First-principles data

LAK on r2SCAN geometries predicts that an O atom (bonded to 4 In; 3.46 Å from the defect) at an O vacancy holding one H (charge -1; as H on metal; the missing O was bonded to 1 In, 1 Ga and 2 Zn; nearest metals Ga at 2.0 Å, In at 2.1 Å, Zn at 2.3 Å, Zn at 2.4 Å and In at 3.6 Å) in InGaZnO4 (amorphous) (remark: such values missed their lab check; a learned potential made the glass; it may ionize in a larger cell; metals trap two of the electrons, and in HSE06 such forms are almost never as stable as charge +1; the sign means little, as η is near 1) has a ¹⁷O quadrupole coupling constant (C_Q) of -1.72 MHz.